First-principles data

crystal & case & method & shortest distance from the molecule's H to the surface's Co [angstrom] & Q_Bader(adsorbate) [e] \\
\hline
Co(0001) with 1 ML of H in fcc hollow sites & butanethiol adsorbed, surface cell area 0.84 nm² & r2SCAN+rVV10 & 2.94 & -0.01 \\